At the PBE+D3(BJ) level, tetragonal MgSn2ZnO4 (P4mm) shows a CBM effective mass of 0.38 mₑ.
At the LDA level, monoclinic Na6TaNbO16 (C2) shows a CBM effective mass of 1.57 mₑ.
At the mBJ level, Na2TaNbO6 (R-3) (remark: doubtful) shows a CBM effective mass of 0.64 mₑ.
At the r2SCAN+rVV10 level, orthorhombic ordered InP0.75As0.25 (Amm2) shows a CBM effective mass of 0.07 mₑ.
According to PBE, orthorhombic NaLaTi2O6 (Pmm2) (at p = 2.5 GPa) (remark: doubtful) has a CBM effective mass of 0.57 mₑ.
At the PBE level, Ba2TiPbO6 (Amm2) shows a CBM effective mass of 0.80 mₑ.
At the LDA level, tetragonal Li2TaNbO6 (P4/m) shows a CBM effective mass of 0.44 mₑ.
According to r2SCAN+rVV10, orthorhombic BaSrZn2O2S2 (Amm2) ((001) biaxial strain, ε = -1.5%) has a CBM effective mass of 0.43 mₑ.
At the rev-vdW-DF2 level, monoclinic CrPS4 (C2/m) ((001) biaxial strain, ε = -2.25%) (remark: doubtful) shows a CBM effective mass of 1.21 mₑ.
According to PBEsol, cubic Pb2HfZrO6 (Fm-3m) (lattice parameters set to Pb2HfTiO6 values) has a CBM effective mass of 0.25 mₑ.
According to r2SCAN, cubic CsTlCl3 (Fm-3m) (+1% strain applied along the [110] axis) (remark: doubtful) has a CBM effective mass of 0.31 mₑ.
At the PBEsol level, rhombohedral HfSi2N4 (R3m) (lattice parameters set to GeSi2N4 values) shows a CBM effective mass of 0.44 mₑ.
According to PBE, Zn2SiO4 phase II has a CBM effective mass of 0.33 mₑ.
According to LDA, monoclinic MgZn3SSe3 (Pm) (+2% biaxial (001) strain at constant perpendicular cell length) has a CBM effective mass of 0.12 mₑ.
At the PBEsol level, beta-Si3N4 (-0.75% strain applied along the [0001] axis) shows a CBM effective mass of 0.50 mₑ. In experiments on Si3N4 (amorphous), the electron mass is 0.5 m_e (film, approximate value).
At the PBE level, monoclinic TiO2 (P21/c) (lattice parameters set to ZrO2 values) shows a CBM effective mass of 1.43 mₑ. In experiments on unstrained TiO2 (anatase, I41/amd), the electron mass is 1 m_e (smallest effective mass, slightly oxygen-deficient).
According to PW91, orthorhombic SrIn2S4 (Cccm) has a CBM effective mass of 0.28 mₑ.
According to PBEsol, layered LiNbO2 ((0001) biaxial strain, ε = +3%) (remark: doubtful) has a CBM effective mass of 0.68 mₑ.
According to PBE, Mg2HfSiO6 (R3) has a CBM effective mass of 0.48 mₑ.
At the PBE level, monoclinic GaAlO3 (Cm) (+1% strain applied along the [010] axis) shows a CBM effective mass of 0.31 mₑ.
At the PBEsol level, trigonal YAl4BN6 (P3m1) (remark: doubtful) shows a CBM effective mass of 1.52 mₑ.
According to LDA, monoclinic ordered Mg0.5Zn0.5O (C2/m) (-3.6% strain along [100], no Poisson relaxation) has a CBM effective mass of 0.29 mₑ.
According to r2SCAN, trigonal CdHgZnSe3 (P3m1) has a CBM effective mass of 0.05 mₑ.
According to rSCAN, rutile-type CaBr2 (-1% strain applied along the [110] axis) has a CBM effective mass of 0.73 mₑ.